Formula & Symmetry & Functional & Quadrupole coupling size (Mo) [MHz] & Highest NQR line (Mo) [MHz] & Field gradient Vzz (B) [×10²¹ V/m²] & Field gradient's asymmetry (B) & Quadrupole coupling size (B) [MHz] & Highest NQR line (B) [MHz] \\
\hline
tetragonal tantalum molybdenum boride (Ta2MoB2) & P4/mbm & r²SCAN & 0.683 & 0.205 & -0.19 & 0.97 & 0.189 & 0.109 \\